hydroxyl-covered monoclinic ZrO2(-111) with a bridging OH density of 4.5 × 10¹⁴ cm⁻², C atom (bonded to H, C and 2 Co) of intact adsorbed dicobalt hexacarbonyl tert-butylacetylene, θ = 0.75 nm⁻² / r²SCAN ΔSCF on r²SCAN+rVV10 geometries (remark: not checked against measurements; at best metastable, as a reacted form is lower; less sure, as electrons probably drifted into a level that the hole pulls down) / core-level C 1s binding-energy shift (relative to C bonded to H, C and 2 Co in gaseous CCTBA) -0.86 eV / final-state (screening) part of the C 1s shift (relative to C bonded to H, C and 2 Co in gaseous CCTBA) -0.94 eV